Computed values

Crystal	Functional	Remark	Result
reaction Ti(N(CH3)2)(NH2)(Cp)* + H* → Ti(NH2)(Cp)* + HN(CH3)2* on N/Ti-terminated TiN(100)	rev-vdW-DF2	the saddle is only one stage's, and another may be higher; DFT didn't follow the whole path	Ti-N bond length in the transition state (breaking bond) 2.19 Å; N···H distance in the TS geometry (bond making) 1.39 Å; ν<sub>imag</sub> of the transition state (magnitude, slab frozen) 1290 1/cm; Bader charge on the adsorbate in the transition state (net) 0.23 e; zero-point vibrational energy correction to the forward reaction barrier 0.02 eV
reaction Ti(CH3NCH2)(N(CH3)2)* → Ti(N(CH3)2)* + CH3NCH2* on Si-terminated C49-TiSi2(021) (axes a < c < b)	rev-vdW-DF2	-	Ti-N bond length in the transition state (breaking bond) 2.65 Å; ν<sub>imag</sub> of the transition state (magnitude, slab frozen) 168 1/cm; Bader charge on the adsorbate in the transition state (net) -0.34 e; zero-point vibrational energy correction to the forward reaction barrier -0.04 eV